crystal & space group & case & theory & remark & result \\
\hline
amorphous In-Ga-Zn oxide (In:Ga:Zn = 10:1:1) & - & O atom (bonded to 3 In; 3.31 Å from the defect) at an O vacancy (charge +2; the missing O was bonded to 4 In; nearest metals In at 2.2 Å, In at 2.5 Å, In at 2.6 Å, In at 2.6 Å and In at 3.7 Å) & HSE06 on r2SCAN geometries & such values missed their lab check; a learned potential made the glass & C_Q(¹⁷O) 5.77 MHz \\
zincite (zinc oxide) & - & Si substituting for Zn ($\mathrm{Si_{Zn}}$), charge +2, no free-carrier scattering, averaged over directions & HSE06 (partly with r2SCAN force constants) + T-matrix and Boltzmann transport & the same calculation in r2SCAN missed its lab check on dopants that give free carriers; the defect's scattering is probably a little low & defect concentration n$_d$ that lowers κ$_L$ by 10% at room temperature 2.1e+19 cm^-3; defect concentration n$_d$ that lowers κ$_L$ by 50% at room temperature 3.2e+20 cm^-3 \\
a-InGaZnO$_4$ at a low density of 5.24 g/cm³ & - & Ga atom (bonded to 4 O; 3.73 Å from the defect) at an O vacancy holding one H (charge -1; as H on metal; the missing O was bonded to 2 In and 2 Zn; nearest metals In at 1.5 Å, In at 2.1 Å, Zn at 2.5 Å, Zn at 2.6 Å and Ga at 3.9 Å) & LAK on r2SCAN geometries & such values missed their lab check; a learned potential made the glass; metals trap two of the electrons, and in HSE06 such forms are almost never as stable as charge +1 & ⁷¹Ga C_Q 14.1 MHz \\
monoclinic zirconia & P2$_1$/c, monoclinic & C–H complex ($\mathrm{C_{O}}$–$\mathrm{H_{i}}$), charge +3, at a 3-fold site of O, C1 symmetry, local vibrational mode: the 3rd highest of 5, a bend or wag of H across its bond to C & r2SCAN & - & harmonic isotopic shift Δν relative to ¹²C on ¹³C labeling of the defect's C atom -7.2 cm^-1; ¹⁶O → ¹⁸O isotope shift of the harmonic frequency for an O atom 1.46 Å from the defect C atom -3.8 cm^-1 \\
V_OH defect (one H inside an O vacancy) in a-In-Ga-Zn-O with In:Ga:Zn = 1:2:1 & - & charge 0, with H bonded to Ga at 1.61 Å, and 2.55 Å from the nearest O & r2SCAN & a learned potential made the glass & Bader charge on H -0.44 e \\
gaseous Rh(hfac)(cod) & - & name: (1,5-cyclooctadiene)(hexafluoroacetylacetonato)rhodium & B2GP-PLYP-D3(BJ)//ωB97X-D3(BJ) & not checked against measurements & vertical ionisation energy (VIE) 8.01 eV; adiabatic ionization energy 7.85 eV; EA_vert 0.90 eV; EA_ad 1.40 eV; vertical detachment energy of the anion 1.66 eV \\
gaseous VI2⁺ & - & triplet, cation of: vanadium diiodide & B2GP-PLYP-D3(BJ)//ωB97X-D3(BJ) & the singlet is spin-contaminated, so the true gap is probably about twice this; spin-contaminated & ΔE$_{elec}$(singlet − triplet) 0.12 eV \\
CN/TiSi(210) (Si termination, lattice parameters b < c < a) & - & - & rev-vdW-DF2 & - & nearest-neighbour C_ads–Ti_surf distance 2.02 Å; nearest-neighbour C_ads–Si_surf distance 2.11 Å; nearest-neighbour N_ads–Ti_surf distance 2.03 Å; nearest-neighbour N_ads–Si_surf distance 2.19 Å; intramolecular C–N bond length of the adsorbed species 1.28 Å \\
short-circuited Mo(110)/Hf$_{0.5}$Zr$_{0.5}$O$_2$(001)/Mo(110) capacitor with a polar Pca2_1 film & - & 8 cation planes thick, ordered alloy, bcc Mo strained to fit the film, abrupt single-domain model, polarization counted from cubic fluorite, with Ti in place of all the outermost cations at its top interface, polarized away from the top interface & LDA on r2SCAN+rVV10 geometries & not checked against measurements & out-of-plane electric field in the film (negative when opposite to the polarization) 0.9 MV/cm \\
Si & Fd-3m & interstitial S at the 30° Shockley partial, Burgers vector 1/6⟨112⟩, line along ⟨110⟩, glide plane (111), core structure: glide set, with its core atoms paired along the line, one defect per 15.4 Å of line & HSE06 on r2SCAN geometries & the same calculation in r2SCAN missed its lab check & defect–dislocation binding energy for q = 0, positive for attraction 1.80 eV \\
the gas-phase silylation VOCl3 + Si2H6 → VO(SiH3)Cl2 + SiH3Cl & - & - & ωB97X-D3(BJ) & a species has a lower, rearranged form & ΔS$_{rxn}$ at 298 K and 1 bar 17.3 J/(mol K); zero-point vibrational energy contribution to the heat of reaction 1.3 kJ/mol \\
gas-phase reaction Si(CH3)3(OCH3) + Si(OCH3)(OSiH3)3 → Si(CH3)3(OSi(OSiH3)3) + CH3OCH3 & - & second reactant: a molecular model of a methoxy group; surface modeled: silica & PW6B95-D3(BJ)//ωB97X-D3(BJ) & not checked against measurements & enthalpic barrier at 298 K from infinitely separated reactants along the singlet reaction path 292.1 kJ/mol \\
single Sb atom adsorbed on unsupported monolayer h-BN with an O-substituted B vacancy (3 rim sites occupied by O) & - & where it lands, in a periodic sheet of 71 atoms & HSE06+rVV10 on r2SCAN+rVV10 geometries & - & highest occupied level relative to vacuum on the atom side -5.74 eV; absolute LUMO level on the vacuum scale, atom side -2.91 eV \\
a-Si$_3$N$_4$ with 4.3 NH$_2$/nm² and 4.3 NH/nm² & - & reaction [C2F3O2]* + MoCl5 → Cl* + [C2F3O2]MoCl4 at a full inhibitor layer of CF3COOH (bound by CF3COOH + NH2* → C2O2F3* + NH3; 3.4 per nm²), 1.16 nm² cell & HSE06-D3(BJ)//r2SCAN+rVV10 & not checked against measurements; its edge-sharing tetrahedra may be unusually reactive; one patch of a glass that a learned potential made; the slab has a lower form & TS energy relative to separated reactants 1.59 eV; ΔE‡ (from the adsorbed state) 2.23 eV; ΔE$_{rxn}$ (separated reactants → adsorbed products) -0.24 eV; overall reaction energy, separated reactants to separated products 0.32 eV \\
gaseous AsH2(OSiMe3) & - & name: (trimethylsiloxy)arsine & binary-encounter-Bethe (BEB) theory on Hartree-Fock orbitals with an ωB97M-V threshold & not checked against measurements & maximum total EI cross section 17.2 Å²; incident electron energy at maximum ionization cross section 72 eV \\
zincblende Ge$_{0.5}$Si$_{0.5}$ & - & Y substituting for Ge ($\mathrm{Y_{Ge}}$) & r2SCAN & - & unpaired electron count at charge +1 0.0; unpaired electron count at charge 0 1; unpaired electron count at charge -1 0.0; Y site-projected magnetic moment inside the PAW augmentation sphere, defect charge 0 0.08 μ_B \\
atomic H adsorbed on Mo(110) precovered with 1.7 PhEt per nm² & - & 1.75 nm² cell, PhEt: ethylbenzene & optB88-vdW//rev-vdW-DF2 & the same calculation in rev-vdW-DF2 missed its lab check on clean surfaces; the search may have missed a lower arrangement of the layer & formation energy relative to H$_2$(g) -0.67 eV \\
LaIn3 & Pm-3m & r2SCAN structure & r2SCAN + Boltzmann transport with a constant relaxation time & this method missed its lab check on Hall coefficients for a constant mean free path; the mean Hall coefficient's sign depends on the scattering that is assumed & ordinary Hall coefficient R$_0$ in the weak-field limit at 295 K (negative for electron-like carriers) -3.28 ×10⁻¹⁰ m³/C \\
near-interface Ge dangling bond with two Si and one Ge back-bonds at SiO$_2$ on strain-relaxed Si$_{0.5}$Ge$_{0.5}$(001) & - & 0.9 Å into the Si0.5Ge0.5 from interface 1, total charge 0, reaction: Ge• + H2O → Ge-OH + H & r2SCAN + harmonic transition-state theory & one path at one site in one model; the released atom ends up bonded, not free; the products have a lower arrangement; only H's modes are counted; no tunnelling; not checked against measurements & hydrogen-to-deuterium isotope effect on the backward reaction rate at 125 °C 2.2; hydrogen-to-deuterium isotope effect on the backward reaction rate at 400 °C 1.7 \\
cubic boron nitride & - & B vacancy ($\mathrm{V_{B}}$), charge -2, spin 1/2, about C3v symmetry, nucleus: N with 4 B at 1.56 to 1.59 Å, 2.44 Å from the atom with the most spin, mean of 3 alike & r2SCAN on HSE06 geometries & in a test radical the isotropic part was over 25% off the all-electron value & ¹⁴N Fermi contact hyperfine constant 8.89 MHz; dipolar hyperfine coupling T of ¹⁴N (A∥ = A$_{iso}$ + 2T) 2.60 MHz \\
the reaction 3 TiSi(s) + SiCl4(g) → 2 TiSi2(s) + TiCl4(g) & - & - & RPBE//rev-vdW-DF2 & this method missed its lab check, putting depositions too far uphill & ΔE$_{elec}$ of reaction -0.58 eV; free energy change of the reaction at 200 °C, 1 bar of each gas -0.74 eV; free energy change of the reaction at 300 °C, 1 bar of each gas -0.77 eV; free energy change of the reaction at 400 °C, 1 bar of each gas -0.81 eV \\
gas-phase reaction Ga(dmamp) → Ga + dmamp & - & dmamp: 1-dimethylamino-2-methyl-2-propoxo & a collision-limit estimate on ωB97M(2)//PBE0-D3(BJ) & not checked against measurements & log10 of an upper bound on the high-pressure rate constant in s⁻¹ at 200 °C -31.2; log10 of an upper bound on the high-pressure rate constant in s⁻¹ at 300 °C -22.7; log10 of an upper bound on the high-pressure rate constant in s⁻¹ at 400 °C -16.7 \\
bare (0001) face of Ru & - & one impact of a neutral 5 eV O atom, incident along the normal, aimed at a point 0.1 Å from the highest Ru atom, on a line that passes 0.10 Å from Ru at the top and 1.48 Å from Ru 2.0 Å below the top, slab at 0 K, at the moment of the greatest force on the projectile & RPBE on r2SCAN geometries & not checked against measurements; one trajectory, not a mean & potential energy relative to the slab at rest and the projectile at infinity 4.77 eV \\
Y/Ce co-doped ZrO$_2$ (12.5/6.25 cat.%, antipolar o-phase, Pbca) with 3.12% of its O sites vacant for charge balance & - & stress-free, one quasi-random Zr26Y4Ce2O62 cell & r2SCAN+rVV10 & the antipolar phase is strongly distorted & effective coordination of O atoms 3.4; mean O bond length 2.167 Å \\
an isolated pair of neutral V and Cr atoms & - & lowest electronic state found, relative to the separate atoms & scalar-relativistic PBE0 & not checked against measurements & interatomic potential energy U(r) at r = 1.1 Å 26.27 eV; interatomic potential energy U(r) at r = 1.2 Å 13.39 eV; interatomic potential energy U(r) at r = 1.3 Å 6.325 eV; interatomic potential energy U(r) at r = 1.4 Å 2.935 eV; interatomic potential energy U(r) at r = 1.5 Å 1.438 eV; interatomic potential energy U(r) at r = 1.6 Å 0.464 eV \\
Ge(100)-(2×1) with one H on each dimer atom and adsorbed SiCl$_4$ & - & coverage 0.78 per nm², intact & RPA@PBEsol//r2SCAN+rVV10 & not checked against measurements & energy of adsorption, negative when adsorption is favorable -0.30 eV \\
TiN & Fm-3m & Co migration by the vacancy mechanism, on Ti's site, paired with a vacancy of Ti & r2SCAN & not checked against measurements & solute–vacancy binding energy (positive = attractive) 0.03 eV \\
amorphous SiO2 with 4.1 OH per nm² & - & etch step (*O)SiF3 + SF4(g) → *OSF3 + SiF4(g) (SF4 breaking the last Si-O back bond; once the site has reacted with 2 HF), at the Si that starts bonded to F at 1.56, F at 1.57, F at 1.57 and O at 1.60 Å, whose 1.60 Å bond breaks, 1.45 nm² cell & HSE06-D3(BJ)//r2SCAN+rVV10 with a ωB97M-V cluster correction & r2SCAN+rVV10 missed its lab check on barriers; one patch of a glass that a learned potential made; one site of one small amorphous model; the surface is metastable, as it has a lower form & intrinsic activation barrier (referenced to the adsorbed reactants) 0.61 eV; barrier height relative to the separated reactants 0.19 eV; back-reaction barrier from an intermediate 0.18 eV \\
lone Nb atom on a free-standing graphene membrane with a 21.8° tilt grain boundary consisting of pentagons and heptagons & - & - & RPBE on r2SCAN+rVV10 geometries & not checked against measurements & through-sheet diffusion barrier from where the atom lands 3.70 eV \\
hydroxylated m-HfO$_2$(-111) (2.3 terminal OH and 2.3 μ-OH per nm²) & - & band of the rock of CH3 bonded to N (the highest in wavenumber of 3 such; one mode per cell) at the reacting site after the step O-H* + SiMe2(NMe2)2 → O-SiMe2(NMe2)* + HNMe2, 1.3 nm² cell & r2SCAN+rVV10 & the product may have lower forms & relative weight of the specified vibration in the band 67 % \\
reaction 1/2 [RhCl(CO)2]2(g) + HCHO(g) → Rh(s) + 3 CO(g) + 1/2 H2(g) + HCl(g) & - & - & ωB97M(2) with measured sublimation enthalpies & the same calculation in ωB97M-V missed its lab check & heat of reaction at 298 K (ΔH) 1.09 eV \\
CoF* -> Co* + F* on Co/Si-terminated CoSi (100) & - & - & RPBE//rev-vdW-DF2 & the saddle has no imaginary mode on a rigid slab & forward barrier E$_a$,fwd, referenced to the adsorbed reactant 0.42 eV \\